DFT results

LiAgGaBO4 in I-4, no. 82; r2SCAN; calculated lowest direct bandgap: 2.802 eV
Ba4YAsO8 in Cmmm, no. 65; PBEsol; formation enthalpy: -2.73 eV per atom
ordered Mg1.5Zn0.5TiSiO6 in P1, no. 1; r2SCAN; calculated E_g: 3.84 eV
Sr2NiCuAs2 in P-6m2, no. 187; r2SCAN; DOS within ~0.2 eV of E_F: 0.450 states/eV per atom
ZrFe2In in P4/mmm, no. 123; MACE-MPA-0 (machine-learned potential); incompressibility: 116 GPa
Hg6S2SeTe3 in C2/m; PBEsol; DOS within ~0.4 eV of E_F: 0.458 states/eV per atom
ordered TiP0.25As0.25Sb0.5 in P2/m, no. 10; r2SCAN; average of the 6 shortest interatomic distances from the Ti site: 2.677 angstrom
Cs2TlCrF6 in Fm-3m, no. 225; PBEsol; volume: 18.9 Å³/atom